Within r2SCAN+rVV10, the (110) facet of orthorhombic trinickel boride (Pnma, no. 62) (spin polarisation off) is found to have a surface energy of 2.91 J/m². Within r²SCAN, the (101) surface of Sr3(BO3)2 (Pnnm) is found to have a surface energy of 0.78 J/m².